(11-20) Mn3Fe3Co surface [R3m], 3.6 Å thick by r2SCAN (remark: not the ground state) -> γ_surf 1.98 J/m^2
K2CdCl4 [C2/m], (100) surface, 17.2 Å film by r2SCAN -> γ_surf 0.23 J/m^2